Simulation summary

formula  case  functional  remark  most stable charge state over the full E_F range of the a-InGaZnO4 bandgap [e]
defect complex of W_Ga and H near the interface of amorphous SiO2 on amorphous InGaZnO4  6.1 Å into the amorphous InGaZnO4 from interface 1  r²SCAN  one site in one model; shallow levels aren't counted; the passivant doesn't stay bonded at the defect; includes a wider rearrangement of the stack  4
near-interface oxygen vacancy in a-Al2O3/a-InGaZnO4  5.1 Å into the amorphous Al2O3 from interface 2, at a site bonded to 3 Al  HISS  one site in one model; shallow levels aren't counted; includes a wider rearrangement of the stack; a lower structure may be missing  2